monoclinic Be1 Ge1 N2 in No. 4, temperature: 300, carriers: holes, doping: 18 / DFT (r2SCAN) / polar optical phonon (POP) fraction of intrinsic hole scattering at room temperature: 78 % / intrinsic hole–polar-phonon scattering rate at room temperature: 7.7 per ps / hole deformation potential Ξ$_{h}$: 2.7 eV / ε$_{∞}$ used in AMSET: 4.9 / static dielectric constant ε$_{s}$ (AMSET input): 9.2 / effective polar phonon frequency in energy units: 101 meV